Computed values

At the LAK level, GeO$_{4}$Zr (I4$_{1}$/amd, tetragonal) shows a mean electron effective mass of 0.71 electron masses.
At the vdW-DF3-opt1 level, Cd$_{3}$Mg$_{2}$SeTe$_{4}$ (R3m, rhombohedral) shows a mean electron effective mass of 0.09 electron masses.
At the PBEsol level, BaAgBiSeS2 (Pm) shows a mean electron effective mass of 0.33 electron masses.
At the r²SCAN level, Pb$_{2}$SSe$_{3}$Sn$_{2}$ (R3m, rhombohedral) (remark: doubtful: the gap is so narrow that the bands may be inverted) shows a mean electron effective mass of 0.25 electron masses.
According to r²SCAN, AsIMg$_{2}$ (R3m, rhombohedral) has a mean electron effective mass of 0.45 electron masses.
At the LDA level, sodium indium tin fluoride (NaInSnF$_{6}$) (P312, trigonal) shows a mean electron effective mass of 0.62 electron masses.
According to PBEsol, AsPRh$_{2}$Ti$_{2}$ (P$\bar{4}$m2, tetragonal) (remark: doubtful) has a mean electron effective mass of 0.58 electron masses.
At the PBEsol level, lutetium scandium bismuth oxide (Lu$_{2}$ScBiO$_{6}$) (R3, rhombohedral) shows a mean electron effective mass of 2.18 electron masses.
According to SCAN+rVV10, GeMgO$_{8}$P$_{2}$ (C2/m, monoclinic) has a mean electron effective mass of 0.58 electron masses.
At the r²SCAN level, K2NaGaI4 (P2/m) shows a mean electron effective mass of 0.54 electron masses.
At the PBEsol level, ClLi$_{4}$N (R$\bar{3}$m, rhombohedral) (+0.5% isotropic strain within the (0001) plane) shows a mean electron effective mass of 0.43 electron masses.
At the PBEsol level, Br$_{4}$Cl$_{4}$CsFr$_{3}$ (Amm2, orthorhombic) shows a mean electron effective mass of 1.06 electron masses.
According to HSE06+D3(BJ), AgAuBr$_{3}$Cl (Cc, monoclinic) has a mean electron effective mass of 0.73 electron masses.
At the HSE06 level, cadmium lead tin sulfide (CdPbSnS$_{3}$) (Pmn2$_{1}$, orthorhombic) shows a mean electron effective mass of 0.35 electron masses.
At the WC level, IO$_{6}$PbSc (P312, trigonal) shows a mean electron effective mass of 0.57 electron masses.
At the LDA level, lead magnesium selenide (PbMgSe$_{2}$) (R3m, rhombohedral) shows a mean electron effective mass of 0.29 electron masses.
At the r²SCAN level, CN$_{4}$Zr$_{2}$ (P$\bar{3}$m1, trigonal) shows a mean electron effective mass of 0.73 electron masses.
According to r2SCAN+D3(BJ)-ATM, HfZrSiGeO8 (I-4m2) has a mean electron effective mass of 2.18 electron masses.
According to TASK, AsCl$_{3}$FRb (P1, triclinic) (remark: doubtful) has a mean electron effective mass of 5.40 electron masses.
According to HSE06, lanthanum platinum bismuth oxide (LaPtBiO$_{6}$) (P312, trigonal) has a mean electron effective mass of 0.82 electron masses.
At the PBEsol level, lithium indium sulfide (LiInS$_{2}$) (P3m1, trigonal) shows a mean electron effective mass of 0.56 electron masses.
According to BEEF-vdW, CsKRbIrH6 (F-43m) has a mean electron effective mass of 0.62 electron masses.
According to rVV10, In$_{2}$Sb$_{2}$Se$_{5}$Te (Pm, monoclinic) has a mean electron effective mass of 0.25 electron masses.
According to BLYP, thallium tin lead bromide (Tl$_{2}$SnPbBr$_{6}$) (R3, rhombohedral) has a mean electron effective mass of 0.74 electron masses.